DFT results

Crystal  System  Functional  Remark  Result
amorphous In-Zn oxide (In:Zn = 1:3)  Zn atom (bonded to 3 O; to 5 O without the defect; 1.92 Å from the defect) at an O vacancy (charge 0; the missing O was bonded to 1 In and 3 Zn; nearest metals In at 1.7 Å, Zn at 1.8 Å, Zn at 1.9 Å, Zn at 2.3 Å and Zn at 3.4 Å)  HSE06 on r2SCAN geometries  such values missed their lab check; a learned potential made the glass  ⁶⁷Zn quadrupole coupling constant (C_Q) 12.1 MHz
amorphous Ga-Zn oxide (Ga:Zn = 1:1)  Zn atom (bonded to 4 O at 1.93 to 2.14 Å), defect-free, quenched sample 2  r²SCAN  such values missed their lab check; a learned potential made the glass  ⁶⁷Zn quadrupole coupling constant (C_Q) 24.1 MHz; asymmetry parameter η of the electric field gradient tensor 0.56
amorphous In-Ga-Zn oxide (In:Ga:Zn = 4:2:3)  Zn atom (bonded to 5 O at 1.99 to 2.17 Å), defect-free, quenched sample 2  r²SCAN  such values missed their lab check; a learned potential made the glass  ⁶⁷Zn quadrupole coupling constant (C_Q) 16.8 MHz; asymmetry parameter η of the electric field gradient tensor 0.03
amorphous InGaZnO₄  Zn atom (bonded to 5 O at 1.98 to 2.27 Å), melt-quench model no. 3, without defects  HSE06 on r2SCAN geometries  such values missed their lab check; a learned potential made the glass  ⁶⁷Zn quadrupole coupling constant (C_Q) 26.1 MHz
amorphous oxide of In and Zn in the atomic ratio 1:1  Zn atom (bonded to 4 O at 1.93 to 2.01 Å) (the lower in coupling of 2 such), melt-quench model no. 2, without defects  r²SCAN  such values missed their lab check; a learned potential made the glass  ⁶⁷Zn quadrupole coupling constant (C_Q) 12.6 MHz; asymmetry parameter η of the electric field gradient tensor 0.50
a-InGaZnO (In:Ga:Zn = 1:3:2)  Zn atom (bonded to 3 O and 1 H; to 4 O without the defect; 1.71 Å from the defect) at an O vacancy holding two H (charge 0; as two H on metals; the missing O was bonded to 2 Ga and 1 Zn; nearest metals Ga at 1.7 Å, Zn at 2.0 Å, Ga at 2.0 Å, Ga at 3.1 Å and In at 3.4 Å)  LAK on r2SCAN geometries  such values missed their lab check; a learned potential made the glass  ⁶⁷Zn quadrupole coupling constant (C_Q) 20.8 MHz
a-InGaZnO (In:Ga:Zn = 2:1:3)  Zn atom (neighbours O at 1.92 and 1.92 Å; H at 1.55 Å; nearest metal Zn at 2.90 Å; 1.55 Å from the defect) at an O vacancy holding two H (charge 0; as two H on metals; the missing O was bonded to 1 In and 2 Zn; nearest metals Zn at 2.2 Å, In at 2.2 Å, Zn at 2.4 Å, In at 2.9 Å and Zn at 3.2 Å)  r²SCAN  such values missed their lab check; a learned potential made the glass  ⁶⁷Zn quadrupole coupling constant (C_Q) 57.8 MHz; asymmetry parameter η of the electric field gradient tensor 0.40
amorphous In-Ga-Zn oxide (In:Ga:Zn = 3:1:2)  Zn atom (bonded to 4 O at 1.94 to 2.06 Å), defect-free, quenched sample 7  r2SCAN with semicore states  such values missed their lab check; a learned potential made the glass  ⁶⁷Zn quadrupole coupling constant (C_Q) 14.8 MHz
a-InGaZnO (In:Ga:Zn = 3:1:1)  Zn atom (bonded to 4 O at 1.91 to 2.12 Å), melt-quench model no. 4, without defects  HSE06 on r2SCAN geometries  such values missed their lab check; a learned potential made the glass  ⁶⁷Zn quadrupole coupling constant (C_Q) 25.4 MHz
amorphous In-Ga-Zn oxide (In:Ga:Zn = 2:2:1)  Zn atom (bonded to 4 O at 1.98 to 2.09 Å), defect-free, quenched sample 8  LAK on r2SCAN geometries  such values missed their lab check; a learned potential made the glass  ⁶⁷Zn quadrupole coupling constant (C_Q) 17.2 MHz
a-InGaZnO (In:Ga:Zn = 5:1:3)  Zn atom (bonded to 5 O; 3.91 Å from the defect) at an O vacancy holding one H (charge +1; as H on metal; the missing O was bonded to 2 In and 2 Zn; nearest metals Zn at 1.7 Å, In at 2.5 Å, In at 2.7 Å, Zn at 2.8 Å and Ga at 3.1 Å)  LAK on r2SCAN geometries  such values missed their lab check; a learned potential made the glass; includes a lasting rearrangement of the glass  ⁶⁷Zn quadrupole coupling constant (C_Q) -16.9 MHz
a-InGaZnO (In:Ga:Zn = 1:1:4)  Zn atom (bonded to 4 O at 1.95 to 2.08 Å), melt-quench model no. 1, without defects  HSE06 on r2SCAN geometries  such values missed their lab check; a learned potential made the glass  ⁶⁷Zn quadrupole coupling constant (C_Q) 20.0 MHz
a-InGaZnO (In:Ga:Zn = 1:2:1)  Zn atom (bonded to 5 O; 3.71 Å from the defect) at interstitial H (charge -1; as a hydroxyl; nearest metals In at 2.5 Å, In at 2.6 Å, In at 2.6 Å, Ga at 2.9 Å and In at 3.0 Å)  LAK on r2SCAN geometries  such values missed their lab check; a learned potential made the glass; it may ionize in a larger cell; metals trap two of the electrons, and in HSE06 such forms are almost never as stable as charge +1; includes a lasting rearrangement of the glass  ⁶⁷Zn quadrupole coupling constant (C_Q) -12.9 MHz
amorphous oxide of In and Zn in the atomic ratio 1:5  Zn atom (bonded to 4 O at 1.93 to 2.05 Å) (the 3rd highest in coupling of 3 such), melt-quench model no. 2, without defects  r2SCAN with semicore states  such values missed their lab check; a learned potential made the glass  ⁶⁷Zn quadrupole coupling constant (C_Q) -17.6 MHz
a-InGaZnO (In:Ga:Zn = 2:1:1)  Zn atom (bonded to 3 O; 3.93 Å from the defect) at interstitial H (charge +1; as a hydroxyl; nearest metals Zn at 2.4 Å, Ga at 2.5 Å, In at 2.6 Å, In at 2.7 Å and In at 2.7 Å)  LAK on r2SCAN geometries  such values missed their lab check; a learned potential made the glass  ⁶⁷Zn quadrupole coupling constant (C_Q) 55.9 MHz
a-InGaZnO (In:Ga:Zn = 1:1:2)  Zn atom (bonded to 4 O at 1.83 to 2.08 Å), melt-quench model no. 4, without defects  r2SCAN with semicore states  such values missed their lab check; a learned potential made the glass  ⁶⁷Zn quadrupole coupling constant (C_Q) -30.2 MHz